When HfTi3TaN4 (Cm) is calculated with DFT (r2SCAN), the formation energy is -1.67 eV per atom.